Formula, Theory, Remark, E_m of interstitial H [eV]
volume diffusion of H in BCC W, r²SCAN, this method missed its lab check, 0.22